1. L12 AuPd3 (Pm-3m): HISS near-Fermi-level density of states (DOS, window half-width ≈ 0.2 eV) 0.688 states/eV per atom, average electron speed at the Fermi level 4.359 10⁵ m/s
2. Zr3Ag2PdAl3 (P-62m): DFT (r2SCAN) near-Fermi-level density of states (DOS, window half-width ≈ 0.2 eV) 0.452 states/eV per atom
3. Ti2V3Ni (R-3m): vdW-DF2 near-Fermi-level density of states (DOS, window half-width ≈ 0.2 eV) 1.088 states/eV per atom
4. Cu4Si (I4/m), +2.25% uniaxial strain along [001], other dimensions held: DFT (r2SCAN) near-Fermi-level density of states (DOS, window half-width ≈ 0.2 eV) 0.254 states/eV per atom, E_strain 3.599 meV per atom, uniaxial stress (tension positive) 4.443 GPa
5. MoAl2 (P2/m), on the lattice of TiAl2: hybrid DFT (HSE06) near-Fermi-level density of states (DOS, window half-width ≈ 0.2 eV) 0.568 states/eV per atom
6. La3AlO (Pm-3m): mBEEF near-Fermi-level density of states (DOS, window half-width ≈ 0.2 eV) 0.623 states/eV per atom
7. ordered Sn0.5Ge0.5As (I-42d): DFT (r2SCAN) (remark: doubtful: it relaxed to a cell whose proportions differ from the given one's by over 8%) near-Fermi-level density of states (DOS, window half-width ≈ 0.2 eV) 0.264 states/eV per atom, elastic stiffness constant C11 90.36 GPa, elastic stiffness constant C12 51.00 GPa, elastic stiffness constant C13 34.62 GPa, elastic stiffness constant C33 29.79 GPa, elastic stiffness constant C44 17.91 GPa
8. CaAg5Si (P4/mmm), on the lattice of CaPd5Si: DFT (r2SCAN) near-Fermi-level density of states (DOS, window half-width ≈ 0.2 eV) 0.345 states/eV per atom
9. IrPt3 (Pmmm): hybrid DFT (HSE06) near-Fermi-level density of states (DOS, window half-width ≈ 0.2 eV) 0.912 states/eV per atom, average electron speed at the Fermi level 4.611 10⁵ m/s
10. ordered Sc2In0.5Al0.5 (P-6m2): DFT (LDA) near-Fermi-level density of states (DOS, window half-width ≈ 0.2 eV) 1.386 states/eV per atom
11. Ag2Au (I4/mmm), +3% biaxial strain in the (001) plane, other dimensions held: HLE17 near-Fermi-level density of states (DOS, window half-width ≈ 0.2 eV) 0.237 states/eV per atom, average electron speed at the Fermi level 12.75 10⁵ m/s
12. BaGeN2 (P4/nmm): MS1 near-Fermi-level density of states (DOS, window half-width ≈ 0.2 eV) 0.264 states/eV per atom